{"compound": "amorphous In-Zn oxide (In:Zn = 1:2)", "system": "Zn atom (bonded to 4 O at 1.96 to 2.05 Å), defect-free, quenched sample 4", "method": "LAK on r2SCAN geometries", "remark": "such values missed their lab check; a learned potential made the glass", "nuclear quadrupole coupling constant C_Q of ⁶⁷Zn [MHz]": 17.5}
{"compound": "non-crystalline Ga-Zn oxide of metal composition Ga:Zn = 2:1", "system": "Zn atom (bonded to 4 O; 2.39 Å from the defect) at an O vacancy holding one H (charge -1; as H on metal; the missing O was bonded to 2 Ga and 2 Zn; nearest metals Ga at 1.6 Å, Ga at 2.1 Å, Zn at 2.4 Å, Zn at 3.3 Å and Zn at 3.4 Å)", "method": "r2SCAN", "remark": "such values missed their lab check; a learned potential made the glass; metals trap two of the electrons; includes a lasting rearrangement of the glass", "nuclear quadrupole coupling constant C_Q of ⁶⁷Zn [MHz]": -23.2, "ηQ": 0.64}
{"compound": "non-crystalline In-Zn oxide of metal composition In:Zn = 1:5", "system": "Zn atom (bonded to 4 O at 1.93 to 2.08 Å), defect-free quenched configuration #4", "method": "LAK on r2SCAN geometries", "remark": "such values missed their lab check; a learned potential made the glass; the sign means little, as η is near 1", "nuclear quadrupole coupling constant C_Q of ⁶⁷Zn [MHz]": 24.0}
{"compound": "amorphous In-Ga-Zn oxide (In:Ga:Zn = 1:1:4)", "system": "Zn atom (bonded to 4 O; 3.24 Å from the defect) at an O vacancy (charge +2; the missing O was bonded to 1 In, 1 Ga and 2 Zn; nearest metals Zn at 2.1 Å, Zn at 2.3 Å, Ga at 2.3 Å, In at 2.6 Å and Ga at 2.9 Å)", "method": "LAK on r2SCAN geometries", "remark": "such values missed their lab check; a learned potential made the glass", "nuclear quadrupole coupling constant C_Q of ⁶⁷Zn [MHz]": -10.8}
{"compound": "amorphous phase of In-Ga-Zn-O with 1:3:6 cation stoichiometry", "system": "Zn atom (bonded to 4 O; 3.42 Å from the defect) (the lower in coupling of 2 such) at an O vacancy with one H 2.5 Å away (charge -1; as H on metal; the missing O was bonded to 1 Ga and 2 Zn; the metals nearest to the vacant site are Zn at 1.3 Å, Ga at 1.7 Å, Ga at 2.8 Å, Zn at 2.9 Å and Zn at 3.4 Å)", "method": "HSE06 on r2SCAN geometries", "remark": "such values missed their lab check; a learned potential made the glass; metals trap two of the electrons, and in HSE06 such forms are almost never as stable as charge +1", "nuclear quadrupole coupling constant C_Q of ⁶⁷Zn [MHz]": 19.0}
{"compound": "amorphous In-Ga-Zn oxide (In:Ga:Zn = 5:1:6)", "system": "Zn atom (bonded to 5 O; 2.36 Å from the defect) at interstitial H (charge -1; as a hydroxyl; nearest metals Zn at 2.4 Å, Zn at 2.4 Å, Zn at 2.4 Å, Ga at 2.6 Å and In at 2.7 Å)", "method": "LAK on r2SCAN geometries", "remark": "such values missed their lab check; a learned potential made the glass; it may ionize in a larger cell; metals trap two of the electrons, and in HSE06 such forms are almost never as stable as charge +1; includes a lasting rearrangement of the glass; the sign means little, as η is near 1", "nuclear quadrupole coupling constant C_Q of ⁶⁷Zn [MHz]": -20.1}
{"compound": "amorphous In-Ga-Zn oxide (In:Ga:Zn = 1:4:1)", "system": "Zn atom (bonded to 5 O at 2.02 to 2.14 Å), defect-free, quenched sample 5", "method": "LAK on r2SCAN geometries", "remark": "such values missed their lab check; a learned potential made the glass", "nuclear quadrupole coupling constant C_Q of ⁶⁷Zn [MHz]": 18.1}
{"compound": "non-crystalline Ga-Zn oxide of metal composition Ga:Zn = 5:1", "system": "Zn atom (bonded to 4 O at 1.94 to 2.11 Å), defect-free quenched configuration #4", "method": "LAK on r2SCAN geometries", "remark": "such values missed their lab check; a learned potential made the glass", "nuclear quadrupole coupling constant C_Q of ⁶⁷Zn [MHz]": 23.8}
{"compound": "non-crystalline In-Zn oxide of metal composition In:Zn = 2:1", "system": "Zn atom (bonded to 4 O; 3.88 Å from the defect) at interstitial H (charge +1; as a hydroxyl; nearest metals In at 2.6 Å, In at 2.7 Å, In at 3.0 Å, In at 3.1 Å and In at 3.1 Å)", "method": "r2SCAN", "remark": "such values missed their lab check; a learned potential made the glass; includes a lasting rearrangement of the glass", "nuclear quadrupole coupling constant C_Q of ⁶⁷Zn [MHz]": -19.4, "ηQ": 0.72}
{"compound": "amorphous phase of In-Ga-Zn-O with 2:3:1 cation stoichiometry", "system": "Zn atom (bonded to 5 O; 3.23 Å from the defect) at interstitial H (charge -1; as a hydroxyl; nearest metals Zn at 2.3 Å, Zn at 2.4 Å, Ga at 2.5 Å, Ga at 2.6 Å and Zn at 2.7 Å)", "method": "LAK on r2SCAN geometries", "remark": "such values missed their lab check; a learned potential made the glass; metals trap two of the electrons, and in HSE06 such forms are almost never as stable as charge +1", "nuclear quadrupole coupling constant C_Q of ⁶⁷Zn [MHz]": -20.1}
{"compound": "amorphous phase of In-Ga-Zn-O with 1:1:2 cation stoichiometry", "system": "Zn atom (neighbours O at 1.83, 1.93 and 2.02 Å; nearest metal In at 3.19 Å; 2.32 Å from the defect) at an O vacancy (charge +2; the missing O was bonded to 2 In and 2 Zn; nearest metals Zn at 2.3 Å, In at 2.3 Å, In at 2.3 Å, Zn at 2.8 Å and Zn at 3.2 Å)", "method": "LAK on r2SCAN geometries", "remark": "such values missed their lab check; a learned potential made the glass", "nuclear quadrupole coupling constant C_Q of ⁶⁷Zn [MHz]": 51.1, "ηQ": 0.69}
{"compound": "non-crystalline Ga-Zn oxide of metal composition Ga:Zn = 1:2", "system": "Zn atom (bonded to 3 O; 3.89 Å from the defect) at an O vacancy (charge 0; the missing O was bonded to 1 Ga and 3 Zn; nearest metals Zn at 1.6 Å, Zn at 1.7 Å, Ga at 1.8 Å, Zn at 2.3 Å and Zn at 3.5 Å)", "method": "LAK on r2SCAN geometries", "remark": "such values missed their lab check; a learned potential made the glass", "nuclear quadrupole coupling constant C_Q of ⁶⁷Zn [MHz]": 47.2}
{"compound": "non-crystalline In-Zn oxide of metal composition In:Zn = 5:1", "system": "Zn atom (bonded to 4 O; 2.72 Å from the defect) at interstitial H (charge -1; as a hydroxyl; nearest metals Zn at 2.5 Å, Zn at 2.7 Å, In at 2.8 Å, In at 2.8 Å and In at 2.9 Å)", "method": "r2SCAN", "remark": "such values missed their lab check; a learned potential made the glass; it may ionize in a larger cell; metals trap two of the electrons, and in HSE06 such forms are almost never as stable as charge +1", "nuclear quadrupole coupling constant C_Q of ⁶⁷Zn [MHz]": 25.1, "ηQ": 0.39}
{"compound": "amorphous phase of In-Ga-Zn-O with 2:1:3 cation stoichiometry", "system": "Zn atom (neighbours O at 1.94, 1.96, 2.01 and 2.10 Å; nearest metal Zn at 2.90 Å; 2.44 Å from the defect) at interstitial H (charge +1; as a hydroxyl; nearest metals Zn at 2.4 Å, Zn at 2.4 Å, In at 2.5 Å, In at 2.6 Å and In at 2.7 Å)", "method": "HSE06 on r2SCAN geometries", "remark": "such values missed their lab check; a learned potential made the glass", "nuclear quadrupole coupling constant C_Q of ⁶⁷Zn [MHz]": 30.4, "ηQ": 0.59}
{"compound": "amorphous phase of In-Ga-Zn-O with 1:2:1 cation stoichiometry", "system": "Zn atom (bonded to 4 O at 1.91 to 2.12 Å), defect-free quenched configuration #5", "method": "LAK on r2SCAN geometries", "remark": "such values missed their lab check; a learned potential made the glass; the sign means little, as η is near 1", "nuclear quadrupole coupling constant C_Q of ⁶⁷Zn [MHz]": 20.5}
{"compound": "non-crystalline In-Zn oxide of metal composition In:Zn = 1:3", "system": "Zn atom (bonded to 4 O; 3.55 Å from the defect) (the higher in coupling of 2 such) at interstitial H (charge -1; as H on metal; nearest metals Zn at 1.6 Å, In at 1.9 Å, Zn at 2.7 Å, Zn at 3.0 Å and Zn at 3.1 Å)", "method": "LAK on r2SCAN geometries", "remark": "such values missed their lab check; a learned potential made the glass; usually not the lowest form at this charge", "nuclear quadrupole coupling constant C_Q of ⁶⁷Zn [MHz]": 27.6}
{"compound": "non-crystalline Ga-Zn oxide of metal composition Ga:Zn = 1:1", "system": "Zn atom (bonded to 4 O; 3.67 Å from the defect) at interstitial H (charge -1; as H on metal; nearest metals Zn at 1.7 Å, Zn at 1.7 Å, Zn at 3.2 Å, Ga at 3.3 Å and Ga at 3.3 Å)", "method": "HSE06 on r2SCAN geometries", "remark": "such values missed their lab check; a learned potential made the glass; usually not the lowest form at this charge; the sign means little, as η is near 1", "nuclear quadrupole coupling constant C_Q of ⁶⁷Zn [MHz]": -18.7}
{"compound": "amorphous phase of In-Ga-Zn-O with 2:1:2 cation stoichiometry", "system": "Zn atom (bonded to 4 O; 3.76 Å from the defect) at interstitial H (charge +1; as a hydroxyl; nearest metals Zn at 2.5 Å, Ga at 2.5 Å, Zn at 2.5 Å, In at 2.7 Å and In at 2.7 Å)", "method": "LAK on r2SCAN geometries", "remark": "such values missed their lab check; a learned potential made the glass; includes a lasting rearrangement of the glass", "nuclear quadrupole coupling constant C_Q of ⁶⁷Zn [MHz]": 12.8}
{"compound": "non-crystalline Ga-Zn oxide of metal composition Ga:Zn = 1:5", "system": "Zn atom (bonded to 5 O; 3.54 Å from the defect) at interstitial H (charge +1; as a hydroxyl; nearest metals Zn at 2.4 Å, Zn at 2.5 Å, Zn at 2.5 Å, Zn at 2.6 Å and Zn at 2.8 Å)", "method": "LAK on r2SCAN geometries", "remark": "such values missed their lab check; a learned potential made the glass; includes a lasting rearrangement of the glass; the sign means little, as η is near 1", "nuclear quadrupole coupling constant C_Q of ⁶⁷Zn [MHz]": 14.9}
{"compound": "amorphous phase of In-Ga-Zn-O with 1:3:2 cation stoichiometry", "system": "Zn atom (bonded to 4 O at 1.92 to 2.03 Å), defect-free quenched configuration #6", "method": "r2SCAN with semicore states", "remark": "such values missed their lab check; a learned potential made the glass", "nuclear quadrupole coupling constant C_Q of ⁶⁷Zn [MHz]": 14.9}
{"compound": "amorphous phase of In-Ga-Zn-O with 3:2:1 cation stoichiometry", "system": "Zn atom (bonded to 4 O at 1.89 to 2.11 Å), defect-free quenched configuration #8", "method": "LAK on r2SCAN geometries", "remark": "such values missed their lab check; a learned potential made the glass", "nuclear quadrupole coupling constant C_Q of ⁶⁷Zn [MHz]": -27.4}
{"compound": "amorphous phase of In-Ga-Zn-O with 4:2:3 cation stoichiometry", "system": "Zn atom (bonded to 4 O; 3.39 Å from the defect) at an O vacancy with one H 3.7 Å away (charge -1; as H on metal; the missing O was bonded to 1 In, 1 Ga and 2 Zn; the metals nearest to the vacant site are Zn at 1.6 Å, In at 2.0 Å, In at 2.2 Å, Zn at 2.3 Å and Ga at 3.0 Å)", "method": "LAK on r2SCAN geometries", "remark": "such values missed their lab check; a learned potential made the glass; it may ionize in a larger cell; metals trap two of the electrons, and in HSE06 such forms are almost never as stable as charge +1; the sign means little, as η is near 1", "nuclear quadrupole coupling constant C_Q of ⁶⁷Zn [MHz]": -15.2}
{"compound": "amorphous InGaZnO4 (cooled at 270 K/ps)", "system": "Zn atom (bonded to 3 O; to 4 O without the defect; 1.91 Å from the defect) at an O vacancy with one H 4.6 Å away (charge +1; as H on metal; the missing O was bonded to 1 In and 3 Zn; the metals nearest to the vacant site are Zn at 1.9 Å, Zn at 2.3 Å, In at 2.6 Å, Zn at 2.9 Å and Ga at 3.2 Å)", "method": "r2SCAN", "remark": "such values missed their lab check; a learned potential made the glass; includes a lasting rearrangement of the glass", "nuclear quadrupole coupling constant C_Q of ⁶⁷Zn [MHz]": 50.4, "ηQ": 0.34}